First-principles data

With r²SCAN, we obtain for Ca2NiSn8 (space group No. 123) a σ_abs/V for a small spherical nanoparticle in water at λ = 400–700 nm of 11 μm²/μm³ and a σ_abs/V for a small spherical nanoparticle in water at λ = 700–1350 nm of 2.1 μm²/μm³.

Calculations on YMg2Au2 (space group No. 11) with r²SCAN yield a σ_abs/V for a small spherical nanoparticle in water at λ = 400–700 nm of 24 μm²/μm³ and a σ_abs/V for a small spherical nanoparticle in water at λ = 700–1350 nm of 4.9 μm²/μm³.

Calculations on Sc3Ni2CuZn3 (space group No. 189) with r²SCAN yield a σ_abs/V for a small spherical nanoparticle in water at λ = 400–700 nm of 17 μm²/μm³ and a σ_abs/V for a small spherical nanoparticle in water at λ = 700–1350 nm of 6.0 μm²/μm³.

With r²SCAN, we obtain for Sc5AuGa2 (space group No. 140) a σ_abs/V for a small spherical nanoparticle in water at λ = 400–700 nm of 24 μm²/μm³ and a σ_abs/V for a small spherical nanoparticle in water at λ = 700–1350 nm of 5.4 μm²/μm³.

Calculations on La6AsP5 (space group No. 12) with r2SCAN+rVV10 yield a σ_abs/V for a small spherical nanoparticle in water at λ = 400–700 nm of 10 μm²/μm³ and a σ_abs/V for a small spherical nanoparticle in water at λ = 700–1350 nm of 4.7 μm²/μm³.

With r²SCAN, we obtain for CaNi6Ga6 (space group Immm) a σ_abs/V for a small spherical nanoparticle in water at λ = 400–700 nm of 19 μm²/μm³ and a σ_abs/V for a small spherical nanoparticle in water at λ = 700–1350 nm of 3.8 μm²/μm³.

With r²SCAN, we obtain for Mg4IrAg (space group No. 12) a σ_abs/V for a small spherical nanoparticle in water at λ = 400–700 nm of 17 μm²/μm³ and a σ_abs/V for a small spherical nanoparticle in water at λ = 700–1350 nm of 5.6 μm²/μm³.

With r²SCAN, we obtain for Ca2Ir2Sb (space group No. 15) a σ_abs/V for a small spherical nanoparticle in water at λ = 400–700 nm of 14 μm²/μm³ and a σ_abs/V for a small spherical nanoparticle in water at λ = 700–1350 nm of 6.1 μm²/μm³.

Calculations on Co3Si (space group No. 225) with r²SCAN yield a σ_abs/V for a small spherical nanoparticle in water at λ = 400–700 nm of 16 μm²/μm³ and a σ_abs/V for a small spherical nanoparticle in water at λ = 700–1350 nm of 8.4 μm²/μm³.

Calculations on Pd7InGe2 (space group No. 139) with r²SCAN yield a σ_abs/V for a small spherical nanoparticle in water at λ = 400–700 nm of 20 μm²/μm³ and a σ_abs/V for a small spherical nanoparticle in water at λ = 700–1350 nm of 4.9 μm²/μm³.

With r²SCAN, we obtain for SrIrPdGaSn (space group No. 129) a σ_abs/V for a small spherical nanoparticle in water at λ = 400–700 nm of 26 μm²/μm³ and a σ_abs/V for a small spherical nanoparticle in water at λ = 700–1350 nm of 6.6 μm²/μm³.

With r²SCAN, we obtain for La2ScAgO (space group No. 123) a σ_abs/V for a small spherical nanoparticle in water at λ = 400–700 nm of 27 μm²/μm³ and a σ_abs/V for a small spherical nanoparticle in water at λ = 700–1350 nm of 6.6 μm²/μm³.

With r²SCAN, we obtain for Ca2LaPt2 (space group No. 11) a σ_abs/V for a small spherical nanoparticle in water at λ = 400–700 nm of 24 μm²/μm³ and a σ_abs/V for a small spherical nanoparticle in water at λ = 700–1350 nm of 7.6 μm²/μm³.

With r²SCAN, we obtain for Ga2Al5 (space group R-3m) a σ_abs/V for a small spherical nanoparticle in water at λ = 400–700 nm of 0.76 μm²/μm³ and a σ_abs/V for a small spherical nanoparticle in water at λ = 700–1350 nm of 0.20 μm²/μm³.

With r²SCAN, we obtain for ordered Mg0.8Zn0.2Au (space group No. 123) a σ_abs/V for a small spherical nanoparticle in water at λ = 400–700 nm of 7.8 μm²/μm³ and a σ_abs/V for a small spherical nanoparticle in water at λ = 700–1350 nm of 2.3 μm²/μm³.

With r²SCAN, we obtain for Y4Pd6Pt7 (space group Im-3m) a σ_abs/V for a small spherical nanoparticle in water at λ = 400–700 nm of 11 μm²/μm³ and a σ_abs/V for a small spherical nanoparticle in water at λ = 700–1350 nm of 3.2 μm²/μm³.

With r²SCAN, we obtain for Sr2Ni2Zn (space group C2/c) a σ_abs/V for a small spherical nanoparticle in water at λ = 400–700 nm of 24 μm²/μm³ and a σ_abs/V for a small spherical nanoparticle in water at λ = 700–1350 nm of 6.5 μm²/μm³.

With r²SCAN, we obtain for ScTiZn2 (space group Fm-3m) a σ_abs/V for a small spherical nanoparticle in water at λ = 400–700 nm of 17 μm²/μm³ and a σ_abs/V for a small spherical nanoparticle in water at λ = 700–1350 nm of 5.4 μm²/μm³.

Calculations on RhPt14Sb (space group No. 65) with r²SCAN yield a σ_abs/V for a small spherical nanoparticle in water at λ = 400–700 nm of 13 μm²/μm³ and a σ_abs/V for a small spherical nanoparticle in water at λ = 700–1350 nm of 2.2 μm²/μm³.

Calculations on La4BiTe2S (space group P2/m) with r2SCAN+rVV10 yield a σ_abs/V for a small spherical nanoparticle in water at λ = 400–700 nm of 13 μm²/μm³ and a σ_abs/V for a small spherical nanoparticle in water at λ = 700–1350 nm of 17 μm²/μm³.

Calculations on LaRh2P2 (space group No. 129) with r²SCAN yield a σ_abs/V for a small spherical nanoparticle in water at λ = 400–700 nm of 16 μm²/μm³ and a σ_abs/V for a small spherical nanoparticle in water at λ = 700–1350 nm of 6.4 μm²/μm³.

Calculations on Ni6Cu2N (space group No. 225) with r²SCAN yield a σ_abs/V for a small spherical nanoparticle in water at λ = 400–700 nm of 17 μm²/μm³ and a σ_abs/V for a small spherical nanoparticle in water at λ = 700–1350 nm of 6.0 μm²/μm³.

With r²SCAN, we obtain for Zr3Pd2PtAl3 (space group P-62m) a σ_abs/V for a small spherical nanoparticle in water at λ = 400–700 nm of 14 μm²/μm³ and a σ_abs/V for a small spherical nanoparticle in water at λ = 700–1350 nm of 3.6 μm²/μm³.

Calculations on K4NaMg3F12 (space group Im-3m) with r²SCAN yield a σ_abs/V for a small spherical nanoparticle in water at λ = 400–700 nm of 0.19 μm²/μm³ and a σ_abs/V for a small spherical nanoparticle in water at λ = 700–1350 nm of 1.2 μm²/μm³.